DFT results

[r2SCAN+rVV10] 6-atom Ru nanocluster on the CH3-capped Si(111) surface, one CH3 per top Si atom (remark: this method missed its lab check; reactions weren't searched for, so a lower one may exist): relative energy of the surface-bond-cleaving geometry versus the lowest-lying intact geometry = 0.67 eV